Simulation summary

| formula | symmetry | system | method | remark | result |
|---|---|---|---|---|---|
| trigonal Ba1 Bi1 O6 Rh1 | P312 | - | r2SCAN meta-GGA | - | maximum local spin moment 1.069 μ_B |
| orthorhombic Ca1 Cu3 O4 | Cmmm | uniaxial strain ∥ [010]: -1.5% | r2SCAN meta-GGA | - | maximum local spin moment 0.571 μ_B; ΔE vs. the undeformed cell 2.803 meV atom⁻¹; uniaxial tensile stress (negative in compression) -4.987 GPa |
| monoclinic Am1 I2 | P21/c | - | DFT (PBEsol) | - | maximum local spin moment 6.628 μ_B |
| rhombohedral Bi2 Fe1 O6 Sc1 | R-3 | - | DFT (PBEsol) | doubtful: the cells may be in different spin or electronic states, so their differences needn't come from the stated change | maximum local spin moment 3.965 μ_B |